Computed values

Crystal & Functional & Remark & Result \\
\hline
the reaction BC* → B* + C* on Mo(321) & harmonic transition-state theory on r²SCAN+rVV10//rev-vdW-DF2 & the same calculation in rev-vdW-DF2 missed its lab check on barriers; only an estimate, as no saddle converged & 200 °C forward rate constant, log10(k/s⁻¹) 3.5; 300 °C forward rate constant, log10(k/s⁻¹) 5.2; 400 °C forward rate constant, log10(k/s⁻¹) 6.4; log10 of the reverse rate coefficient in s⁻¹ per surface site at 300 °C, for unit coverages of the reacting species 9.5 \\
CCC(CH3)CO* + O* → CCC(CH2)CO* + OH* on Ru(10-15) & harmonic transition-state theory on optB88-vdW//rev-vdW-DF2 & the same calculation in rev-vdW-DF2 missed its lab check on barriers & log10 of the site-normalized forward rate constant in s⁻¹ at unit coverages, 200 °C -2.5; log10 of the site-normalized forward rate constant in s⁻¹ at unit coverages, 300 °C 0.1; log10 of the site-normalized forward rate constant in s⁻¹ at unit coverages, 400 °C 1.8; log10 of the reverse rate coefficient in s⁻¹ per surface site at 300 °C, for unit coverages of the reacting species 3.8 \\